Simulation summary

With hybrid DFT (HSE06), we obtain for PtAgCu2 (space group I4/mmm) a theoretical E_gap of 0.00 eV.
With HLE17, we obtain for Ag4ZnCdSi2S4Se4 (space group P1) a theoretical E_gap of 1.58 eV.
Calculations on Sr4Mg3Ag (space group P4/mmm) with hybrid DFT (HSE06) yield a theoretical E_gap of 0.00 eV.
Calculations on CoCuAl (space group I4mm) with hybrid DFT (HSE06) yield a theoretical E_gap of 0.00 eV.
With DFT-PBEsol, we obtain for the (100) surface plane of FePt4Ni3 (space group I4/mmm) (7.6 Å thick film) a theoretical E_gap of 0.00 eV.
With HSEsol, we obtain for the (10-10) surface plane of Ti2GaC MAX phase (space group P63/mmc) (10.5 Å thick film) a theoretical E_gap of 0.00 eV.
With BEEF-vdW, we obtain for a sheet of Zn2In2S5 (space group R3m) (1-layer) a theoretical E_gap of 0.00 eV. When bulk Zn2In2S5 (IIIa, R3m) is measured, the band gap is 2.5 eV (300 K, direct, E perpendicular to c, reflection).
Calculations on the (100) surface of SrAg2SbAs (space group P4/nmm) (11.5 Å film) with HISS yield a theoretical E_gap of 0.00 eV.